{"compound": "CdB2GeO6", "space_group": "No. 148", "method": "RPA@r²SCAN", "formation energy [eV per atom]": -2.17}
{"compound": "Ga2AlPSb2", "space_group": "No. 156", "method": "LAK", "volume [Å³ per atom]": 27.4}
{"compound": "Si5CGe4", "space_group": "No. 119", "system": "+1.2% shear, axes [110] and [001]", "method": "HSE03", "density of states within about 0.2 eV of the Fermi level [states/eV per atom]": 0.019, "energy relative to the unstrained cell [meV/atom]": 0.697, "shear stress [GPa]": 0.988}
{"compound": "Ba3Sr3P3ICl2", "space_group": "No. 8", "system": "biaxially strained by -2.4% in the (001) plane", "method": "DFT (PBEsol)", "remark": "without LO-TO splitting", "highest zone-center phonon [cm⁻¹]": 257}